When a 2D form of In₃GaSe₃S in No. 6 (2 layers) is calculated with PBE+D3(BJ), the calculated band gap is 1.11 eV. We ran PBEsol on the (111) facet of silicon (Si) (6.3 Å film, hydrogen-capped) and found that its electron affinity is 3.38 eV.